{"formula": "amorphous indium gallium oxide with an atomic In:Ga ratio of 1:5", "case": "O atom (bonded to 3 Ga; 2.07 Å from the defect) at an O vacancy holding two H (charge +2; as one H on metal and a hydroxyl; the missing O was bonded to 3 Ga; nearest metals Ga at 1.9 Å, Ga at 1.9 Å, Ga at 3.1 Å, Ga at 3.8 Å and Ga at 3.9 Å)", "xc": "LAK on r²SCAN geometries", "remark": "such values missed their lab check; a learned potential made the glass", "¹⁷O quadrupole coupling C_Q (eQV_zz/h) [MHz]": 2.44}
{"formula": "single Ru adatom at a square-microfaceted A step of Ru(0001) whose edge has Co in every third site", "xc": "r²SCAN+rVV10", "remark": "the program warned about an electronic state; functionals disagree on its spin; the added element's arrangement is assumed", "total-energy difference, adatom at the base of the step minus adatom on the terrace [eV]": -1.079}
{"formula": "H-terminated Ge(111) (one H per surface Ge atom)", "case": "etch step (*Ge)GeH2Cl → *GeCl + GeH2(g) (GeH2 leaving), simulation box with 1.25 nm² in-plane area", "xc": "rev-vdW-DF2//r²SCAN+rVV10", "remark": "r2SCAN+rVV10 missed its lab check on barriers; the products lie above the transition state; the saddle covers only part of the step", "reaction barrier height [eV]": 1.42, "maximum energy increase from any state to any later state along the reaction path, counting desorption [eV]": 2.04}
{"formula": "a-Si₃N₄ (4.3 F nm⁻², 4.3 NH nm⁻²)", "case": "etch step (*N)3SiF + CH3F(g) → (*N)2SiF2 + *N(CH3) (CH3F breaking the Si-N back bond), Si site with initial bond lengths Si-F 1.58 Å and Si-N 1.73, 1.77, 1.80 Å, breaking the 1.80 Å bond, 1.16 nm² cell", "xc": "r²SCAN+rVV10", "remark": "one patch of a glass that a learned potential made; one site of one small amorphous model; the surface is metastable, as it has a lower form", "slab HOMO energy vs. vacuum before the reaction step [eV]": -6.24, "lowest unoccupied orbital energy of the initial slab on the absolute vacuum scale [eV]": -2.20}
{"formula": "bare GaN(10-10) surface", "case": "ordered monolayer of the phosphonic acid C10H6F17O3P (R-PO(OH)2 → RPO3H* + H*, R = 1H,1H,2H,2H-perfluorodecyl, H* on a surface anion), 2.03 × 10¹⁴ molecules/cm², 1 per cell", "xc": "r²SCAN+rVV10 on rev-vdW-DF2 geometries", "remark": "not checked against measurements; protons moved, so the layer isn't quite the equation's product", "grafting energy per molecule from the vapour onto the ungrafted surface (favourable when negative) [eV]": -6.37}
{"formula": "polar orthorhombic (Pca21) Hf0.5Zr0.5O2 with Ba on 3.12% of the cation sites and compensating vacancies on 1.56% of the O sites", "case": "(111) film at +2% biaxial strain, one quasi-random Zr16Hf15BaO63 cell, uniform polarization reversal with the polar and spacer layers swapping roles", "xc": "PBEsol", "remark": "not checked against measurements; another path to the same state is lower", "energy barrier for polarization reversal [meV per formula unit]": 67.9}
{"formula": "HfO₄Zr", "sg": "#7", "case": "pair made of a substitutional Ga impurity at the Hf site and a substitutional Ga impurity at the Hf site, defect with net charge -2 in the polar orthorhombic polymorph, (001) planes occupied alternately by hafnium and zirconium", "xc": "r²SCAN", "remark": "such values missed their lab check", "initial-state O 1s core-level binding energy shift relative to the pristine crystal, averaged over 2 atoms at 2.9 Å from the defect center (higher value of 2 inequivalent site types at that distance) [eV]": -0.21, "O 1s binding energy shift relative to defect-free bulk in the initial-state approximation (single atom 3.3 Å from the defect centre) [eV]": -0.28, "O 1s binding energy shift relative to defect-free bulk in the initial-state approximation (single atom 3.5 Å from the defect centre) [eV]": -0.23, "O 1s binding energy shift relative to defect-free bulk in the initial-state approximation (single atom 3.6 Å from the defect centre) [eV]": -0.89, "O 1s binding energy shift relative to defect-free bulk in the initial-state approximation (single atom 3.7 Å from the defect centre) [eV]": -0.26, "O 1s binding energy shift relative to defect-free bulk in the initial-state approximation (single atom 3.8 Å from the defect centre) [eV]": -0.36}
{"formula": "bare W(100) slab", "case": "one impact of a neutral 25 eV He atom, 0 K slab, normal-incidence trajectory whose line lies 1.21 Å and 1.58 Å from two W atoms at the top", "xc": "PBEsol on r²SCAN geometries", "remark": "not checked against measurements; the slab is thin for this impact; one trajectory, not a mean", "permanent energy change from the He impact (relaxed slab with the He and any ejected species at rest, vs. untouched slab and free projectile) [eV]": 5.59}
{"formula": "splitting of CHCHCCCHCHC* into co-products CCHCHCC* and C₂H₂* on the (100) face of iridium", "xc": "harmonic transition-state theory on rev-vdW-DF2", "remark": "this method missed its lab check on barriers", "log10 of the forward rate coefficient in s⁻¹ at 200 °C": -0.7, "log10 of the forward rate coefficient in s⁻¹ at 300 °C": 1.7, "log10 of the forward rate coefficient in s⁻¹ at 400 °C": 3.4, "log10(k_rev/s⁻¹) at 300 °C, per site at unit coverages": 0.5}
{"formula": "silicon (100) surface (2×1) whose dimers each carry one hydrogen atom and one OH group, with all the groups on the same side of the row", "case": "Si atom (in a molecule with no bond to the surface; bonded to O and 3 C) of intact adsorbed SiMe3(OMe), areal coverage of 0.85 per square nanometer", "xc": "r²SCAN on r²SCAN+rVV10 geometries", "remark": "the surface is metastable, as it has a lower form", "Q_Bader of Si (ground state) [e]": 2.88, "Bader charge on core-ionised Si, counting the hole's positive charge [e]": 2.17, "change in adsorbate Bader electron population from the ground state to the core-hole state (overestimates electron transfer)": 0.06}
{"formula": "monoclinic O₂Zr", "case": "substitutional Ag impurity at the Zr site", "xc": "r²SCAN", "silver Bader net charge at a total defect charge of +1 [e]": 1.24}
{"formula": "AlSb", "sg": "#216", "case": "Al PKA, individual trajectory, 144-atom cell, T = 0 K, struck atom bound to 4 Sb atoms and given 14.3 eV of kinetic energy, directed about 3° from [100] and 53° from the direction of a bonding partner, Sb atom 4.7 Å forward along the recoil axis at a lateral offset of 2.0 Å", "xc": "HSE06 on r²SCAN geometries", "remark": "not checked against measurements; run without spin, though a magnetic state lies lower", "E_stored (relaxed defect configuration) [eV]": 5.30}